compound; symmetry; theory; theoretical excess of the least direct gap over the band gap by G0W0, before the exciton [eV]
monoclinic RbSc(CO₃)₂; C2/c, #15; G₀W₀@r2SCAN; 0.28
tetragonal beryllium orthosilicate; I4̄2d, #122; G₀W₀@r2SCAN; 0.06
MgB4O7; Ama2; G₀W₀@r2SCAN; 0.00
trigonal Mg₃Si₄(BF₄)₆F₁₆; P3̄, #147; G₀W₀@r2SCAN; 0.02
tetragonal Be₁₅SiB₂C₆; P4̄m2, #115; G₀W₀@r2SCAN; 0.07
orthorhombic strontium tetraborate; P2₁2₁2, #18; G₀W₀@r2SCAN; 0.49
orthorhombic YRhO₃; Pnma, #62; G₀W₀@r2SCAN; 0.00
rhombohedral strontium silicofluoride; R3̄m, #166; G₀W₀@r2SCAN; 0.00
monoclinic TlCaF₅; C2/c, #15; G₀W₀@r2SCAN; 0.29
orthorhombic LiInSnP₂S; Pca2₁, #29; G₀W₀@r2SCAN; 0.00
tetragonal Zn₂GeS₄; I4̄, #82; G₀W₀@r2SCAN; 0.00
triclinic C₂₀H₁₈O₂N₄; P1̄, #2; G₀W₀@r2SCAN; 0.25